HSE06 hybrid DFT predicts that ordered CdSe0.2S0.8 (R3m, rhombohedral) has a calculated electronic band gap of 1.71 eV.

r2SCAN meta-GGA gives Sr2Fe2Rh3B4 (Fmmm) an average volume per atom of 13.6 A^3/atom.

r²SCAN+rVV10 predicts that Ni3GeS5 (R-3m) has an average volume per atom of 16.2 A^3/atom.

r2SCAN meta-GGA predicts that Sr3Ni2H9 (P-3m1) has a site magnetic moment (max.) of 0.62 μ_B, a saturation magnetic polarisation Js of 0.00 T, a magnitude of the spin polarisation of the Fermi-level density of states of 0.00 % and a min(E_non-FM) − EFM of -24 meV per magnetic atom.